DFT results

Task: estimate the GGA-PBEsol result for the Rh2Si-terminated MnP-type RhSi(101) / 7 atomic planes of N-terminated rock-salt TiN(111) / Rh2Si-terminated MnP-type RhSi(101) junction (listed from the bottom up, matched at 4:14:4 surface cells, strained by up to 3.8%, each crystal's close-packed rows turned from the last one's by 8° then 8°, the two leads aligned) (remark: the same calculation in r2SCAN missed its lab check; an idealized interface; a lower structure may exist).
Answer: work of adhesion (between the lower RhSi and the TiN) 2.35 J/m²